RPBE run on grain boundary diffusion of F along the Σ5 (210)[001] symmetric tilt grain boundary in fcc Al (remark: the same calculation in r2SCAN missed its lab check) finished: E_seg relative to the most stable bulk Al site (negative = bound) = -0.63 eV